Computed values

chromium-doped tetragonal HfO₂ (space group P42/nmc) with Cr on 12.5% of its cation sites and compensating vacancies on 3.12% of its O sites, fully relaxed, single Hf₂₈Cr₄O₆₂ SQS | r2SCAN+rVV10 (remark: the tetragonal cell is distorted, and is tetragonal only on average) | volume per cation site 32.50 Å³ | net spin moment of the cell (from a start with parallel spins) 12 μB